1. an O vacancy with 2 N in place of 2 O beside it near the interface of amorphous Al2O3 on amorphous InGa3Zn2O8, 0.3 Å into the amorphous InGa3Zn2O8 from interface 1: hybrid DFT (HSE06) (remark: one site in one model; one charge is only metastable; this method missed its lab check) transition level above valence band of amorphous InGa3Zn2O8 (0/-1) 3.76 eV, transition level above valence band of amorphous InGa3Zn2O8 (0/-2) 3.48 eV, transition level above valence band of amorphous InGa3Zn2O8 (-1/-2) 3.19 eV
2. H_i point defect near the interface of a-HfO2 on a-InGa3Zn2O8, 0.9 Å deep in the amorphous InGa3Zn2O8 measured from interface #1, number of O bonds 1 for charge +1 e and 1 for charge -1 e: HISS (remark: one site in one model; a metastable level in HSE06; the glass itself may hold the carrier; includes a wider rearrangement of the stack; the H stays a proton, with its electrons on the stack's own atoms; the same calculation in HSE06 missed its lab check) transition level above valence band of amorphous InGa3Zn2O8 (0/-1) 3.46 eV